DFT results

r²SCAN run on sapphire (Al2O3), (C_O + Vac_O) complex, in the q = +2 charge state (remark: such values missed their lab check, which had only other elements) finished: initial-state Al 2p core-level binding energy shift relative to the pristine crystal for an atom 3.6 Å from the defect center = 0.87 eV
r²SCAN run on w-AlN, point defect Sb_N, in the q = 0 charge state (remark: such values missed their lab check, which had only other elements) finished: initial-state Al 2p core-level binding energy shift relative to the pristine crystal, averaged over 3 atoms at 2.4 Å from the defect center (lower value of 2 inequivalent site types at that distance) = -0.23 eV, Al 2p BE shift vs. defect-free bulk in the initial-state approximation (single atom 2.4 Å from the defect centre, higher-valued of 2 environments at this distance) = 0.09 eV, initial-state Al 2p core-level binding energy shift relative to the pristine crystal for an atom 3.1 Å from the defect center = 0.43 eV